Simulation summary

gas-phase ion-pair formation e⁻ + Ge(OMe) → Ge⁻ + OCH3⁺ (rearranged) + e⁻; B2GP-PLYP-D3(BJ)//ωB97X-D3(BJ) (remark: not checked against measurements); thermochemical onset at 0 K 9.75 eV
gas-phase dissociative electron attachment e⁻ + In(OMe)2 → In(OMe) + OCH3⁻; B2GP-PLYP-D3(BJ)//ωB97X-D3(BJ) (remark: not checked against measurements); thermochemical onset at 0 K -0.41 eV
gas-phase ion-pair formation e⁻ + LaMe2(OH) → LaMe(OH)⁺ + CH3⁻ + e⁻; ωB97M-V//ωB97X-D3(BJ) (remark: not checked against measurements); thermochemical onset at 0 K 7.68 eV
gas-phase DEA channel Rh(PF3)3 + e⁻ → Rh(PF3)2⁻ + PF3; PBE0-D3(BJ)//ωB97X-D3(BJ) (remark: not checked against measurements); thermochemical onset at 0 K -1.02 eV
reaction CrOF(g) + e⁻ → CrF⁺(g) + O⁻(g) + e⁻; r²SCAN-D4//ωB97X-D3(BJ) (remark: not checked against measurements); thermochemical onset at 0 K 12.24 eV
gas-phase dissociative electron attachment e⁻ + Co(MeCp)H → Co(MeCp)⁻ + H; r²SCAN-D4//ωB97X-D3(BJ) (remark: not checked against measurements); thermochemical onset at 0 K 2.10 eV
dissociative electron ionisation of an isolated ReH4 molecule giving neutral ReH3, H⁺ and 2 outgoing electrons; B2GP-PLYP-D3(BJ)//ωB97X-D3(BJ) (remark: not checked against measurements; a ground state's spin is unsure); thermochemical onset at 0 K 16.38 eV
gas-phase DEA reaction SbI3 + e⁻ → SbI2⁻ + I; CCSD(T)//ωB97X-D3(BJ) (remark: not checked against measurements; a ground state's spin is unsure); thermochemical onset at 0 K -0.14 eV